ErBe3P3 in R-3, no. 148 by HSE06 (remark: 4f levels left out) -> calculated minimum direct band gap 1.69 eV
Pd6AuIn in C2/m, no. 12 by r2SCAN -> elastic constant C44 68.7 GPa, elastic constant C55 42.8 GPa, elastic constant C66 68.8 GPa, elastic constant C15 -22.7 GPa, elastic constant C25 2.4 GPa, elastic constant C35 22.4 GPa